Simulation summary

At the HSE06@PBE level, a (110) slab of tetragonal SSeSr2 (space group P4/mmm) (15.5 Å thick) shows a calculated band-gap energy of 3.39 eV.
At the PBE+D3(BJ) level, a neutral Si vacancy (site 1 of 2) in SiP2 (space group Pbam) (48-atom cell, P-rich) shows an E_form of 2.48 eV.
At the PBE level, a (11-20) slab of trigonal MgS2Te2Zn3 (space group P3m1) (10.4 Å thick) shows an ionisation energy of 5.29 eV.
At the r2SCAN level, hexagonal TiO2 (titania) (space group P6222) shows an electron band mass of 1.21 m_0. In the lab, TiO2 (anatase, I41/amd) shows an electron mass of 1 m_e (single crystal).